Q: What does r2SCAN+rVV10 give for the reaction CH3* + H* → CH4(g) (recombinative desorption) at neighbouring atoms of two dimers in one row (Ge-CH3 and Ge-H) on (001)-(2×1) surface of Ge, clean away from the reaction site (2.56 nm² supercell)?
A: The d(C–H) at the TS (bond formed) is 1.44 Å, the TS bond length of the Ge–C bond that is cleaved is 2.24 Å, the TS bond length of the Ge–H bond that is cleaved is 1.90 Å and the lower limit of the transition-state imaginary frequency is 1305 1/cm.

Q: What does r2SCAN+rVV10 give for the reaction OMe* → H2C=O* + H* (ligand's decomposition on a metal; following MeOH → OMe* + H) on bare Co(0001) (0.84 nm² cell)?
A: The TS bond length of the C–H bond that is cleaved is 1.59 Å and the lower limit of the transition-state imaginary frequency is 954 1/cm.